r2SCAN meta-GGA gives the (11-20) face of ZrV6P4 (space group P-6m2, hexagonal) (outermost layer P, subsurface 2 V) an outward shift δz of outer P atoms with respect to mid-slab of 0.14 Å.